Simulation summary

Compound	Space group	Case	Method	Result
triclinic cesium sodium aluminum oxide (Cs3NaAl4O8)	P-1	-	r2SCAN	computed band gap 4.15 eV
hexagonal Tl3AsO4	P6_3	temperature: 300	Boltzmann equation in r2SCAN	mean lattice thermal conductivity at 300 K by the Boltzmann equation in r2SCAN 0.62 W/(m K); lattice thermal conductivity in its worst direction at 300 K by the Boltzmann equation in r2SCAN 0.45 W/(m K); ratio of the best direction's lattice thermal conductivity to the worst's at 300 K by the Boltzmann equation in r2SCAN 2.17; mean width of the phonons, as a share of their frequency, in r2SCAN at 300 K 5.2 %; share of the lattice thermal conductivity that is tunnelling between modes in r2SCAN at 300 K 28 %
orthorhombic SF4 (010)	Fdd2	-	r2SCAN+rVV10	surface energy 0.08 J/m2
rhombohedral barium zirconium oxide (Ba4ZrO6)	R-3c	-	r2SCAN	magnetic moment 0.00 μB/atom